Calculated properties

r2SCAN predicts that a Zn atom (bonded to 4 O; 3.85 Å from the defect) at interstitial H (charge -1; as H on metal; nearest metals In at 1.8 Å, In at 2.1 Å, Zn at 2.3 Å, In at 3.2 Å and In at 3.3 Å) in amorphous 5:1:3 indium-gallium-zinc oxide (remark: such values missed their lab check; a learned potential made the glass; usually not the lowest form at this charge; includes a lasting rearrangement of the glass; the sign means little, as η is near 1) has a quadrupole coupling C_Q of ⁶⁷Zn of -41.8 MHz and a field-gradient asymmetry η of 0.93.

B3LYP-D4/C-PCM with no outer waters predicts that [Fe(C2H7O7P2)(H2O)4]2+ in water (octahedral, sextet, ligand bound by 2 phosphoryl O, protonated at alcohol O and phosphoryl O ×3; ligand, in any protonation state: 1-hydroxyethane-1,1-diphosphonate) has a shortest bond length from Fe to the ligand's phosphoryl O of 1.919 Å, a longest bond length from Fe to the ligand's phosphoryl O of 1.999 Å, a shortest bond length from Fe to water of 2.069 Å and a longest bond length from Fe to water of 2.080 Å.

HSE06 on r2SCAN+rVV10 geometries gives zinc blende AlN with Be on 4.17% of the cation sites and Hf on 4.17% of the cation sites (stress-free, one quasi-random Al44Be2Hf2N48 cell) (remark: not checked against measurements) a highest filled level relative to the wurtzite phase's (aligned at the anions) of 0.17 eV and a lowest empty level relative to the wurtzite phase's (aligned at the anions) of -1.30 eV.

LAK on r2SCAN geometries gives a Zn atom (bonded to 4 O at 1.90 to 2.22 Å) in low-density amorphous InGaZnO4 (5.24 g/cm³) (defect-free, melt-quenched sample 7) (remark: such values missed their lab check; a learned potential made the glass) a quadrupole coupling C_Q of ⁶⁷Zn of 30.6 MHz.

HSE06-D3(BJ)//r2SCAN+rVV10 gives the reaction Ga(CH3)2* + F* + CH4(g) → Ga(CH3)3* + HF(g) at a top Ga atom (originally bonded to 3 N and 3 F) on GaN(0001), with three F for every four top Ga atoms (surface unit cell of 1.40 nm²) (remark: not checked against measurements; a state may be metastable; the polar slab has an unscreened field) a reaction energy of the ligand's uptake of 1.65 eV.

transition-state theory on HSE06-D3(BJ)//r2SCAN+rVV10 with a CCSD(T) cluster correction gives the reaction SiH3Cl(g) → SiH2Cl* + H* (dissociative adsorption) at two bonded surface atoms (bare Si and bare Si) on otherwise H-passivated Si(110) surface (surface cell area 1.25 nm²) (remark: r2SCAN+rVV10 missed its lab check on barriers) a log10 of the rate of crossing the barrier in s⁻¹ (from the gas at 1 Torr, per free site, 400 °C) of 1.6, a log10 of the rate of crossing the barrier in s⁻¹ (from the gas at 1 Torr, per free site, 600 °C) of 1.6, a log10 of the rate of crossing the barrier in s⁻¹ (from the gas at 1 Torr, per free site, 800 °C) of 1.6, a log10 of the rate of crossing the barrier in s⁻¹ (from the gas at 1 Torr, per free site, 1000 °C) of 1.7, a log10 of the rate constant of crossing the barrier in s⁻¹ (from the adsorbed state, 400 °C) of 9.9 and a log10 of the rate constant of crossing the barrier in s⁻¹ (from the adsorbed state, 600 °C) of 10.4.

PBEsol + non-self-consistent spin-orbit coupling on rescaled r2SCAN geometries predicts that a free-standing 1.26 nm diameter [100] nanowire of WSi2 (space group I4/mmm, #139) (30 atoms per unit cell, composition W10Si20) has a density of states at the Fermi level of 0.552 states/(eV atom).

r2SCAN on r2SCAN+rVV10 geometries gives a surface O atom (bonded to H and 3 Mg, and to O of the adsorbate; donating 2 H bonds to O; 0.2 Å above the adsorbate-free surface's top heavy atom) beside adsorbed atomic O on hydroxylated MgO(111) surface with 13.1 bridging OH groups per nm² (θ = 1.09 nm⁻²) (remark: at best metastable, as a reacted form is lower; less sure, as electrons probably drifted into a level that the hole pulls down) a Bader charge of O (with the core hole, counting its charge) of -0.65 e.

r2SCAN predicts that a Sc–H defect pair (Sc_Hf–H_i) in ordered Hf0.5Zr0.5O2 (space group Pc, #7) (polar orthorhombic phase, Hf and Zr in alternate (001) planes, charge 0, C1 symmetry, local vibrational mode: the 2nd highest of 3, a bend or wag of H across its bond to O) has a share of the mode's kinetic energy (on the defect's H) of 0.89 and a share of the mode's kinetic energy (on an O 0.97 Å from the defect's H) of 0.04.

r2SCAN+rVV10//rev-vdW-DF2 predicts that the Ni(CH3N(CH3)CH2C(CH3)O) surface species on the (111) facet of Ni (remark: the same calculation in rev-vdW-DF2 missed its lab check) has a formation energy (against Ni(s), CH4(g), H2O(g), NH3(g) and H2(g)) of 5.10 eV.

r2SCAN+rVV10 gives Si(nPr)(OMe)3 adsorbed on amorphous SiO2 with 2.1 OSiMe3 and 2.1 OH per nm² (coverage 0.69 per nm², intact) (remark: one small patch, and a learned potential made the glass; the surface is metastable, as it has a lower form) a deformation energy of the surface of 0.32 eV, a deformation energy of the adsorbate of 0.07 eV, an interaction energy of the deformed adsorbate and surface of -1.23 eV and a nonlocal dispersion term of the adsorption energy of -0.71 eV.

r2SCAN+rVV10 gives a free-standing (101) slab of polar orthorhombic (Pca21) HfO2 with 8 cation layers (polar along c, each face carrying 1 NH3 per 36 Å² surface cell) (remark: not checked against measurements; it may have no barrier to the lower form; only metastable) a mean bond length in cation layer 7 (counted from the polarization's positive face) of 2.108 Å and a mean bond length in cation layer 8 (counted from the polarization's positive face) of 2.085 Å.

rev-vdW-DF2 predicts that an adlayer of OH on the Si-terminated (111) surface of CoSi2 (1.12 nm² surface supercell) (remark: not checked against measurements; the surface itself rearranges; lies above a mixture of thinner and denser layers in rev-vdW-DF2; the thin slab's top layer has slid) has a mean formation energy per adsorbate (5.4 per nm², against H2O(g) and H2(g)) of -0.94 eV, a mean formation energy per adsorbate (8.1 per nm², against H2O(g) and H2(g)) of -1.03 eV and a mean formation energy per adsorbate (9.9 per nm², against H2O(g) and H2(g)) of -0.98 eV.

r2SCAN-D4//ωB97X-D3(BJ) predicts that the gas-phase ion-pair formation e⁻ + iPr-amd → (CH3)2CHNCNCH(CH3)2⁺ + CH3⁻ + e⁻ (parent molecule: the neutral radical of the N,N'-diisopropylacetamidinato ligand) (remark: not checked against measurements) has a thermochemical threshold energy at 0 K of 9.17 eV.

PBE0-D3(BJ)//ωB97X-D3(BJ) predicts that the CHBr + H⁻ channel of DEA to gaseous CH2Br (remark: not checked against measurements; a ground state's spin is unsure) has a thermochemical threshold energy at 0 K of 3.93 eV.

PBEsol on r2SCAN geometries predicts that Co diffusion via vacancies in ZrN (space group Fm-3m, #225) (N-site substitutional–vacancy pair, vacancy also on the N site) (remark: not checked against measurements) has a solute-vacancy binding energy (positive if they attract) of 0.01 eV.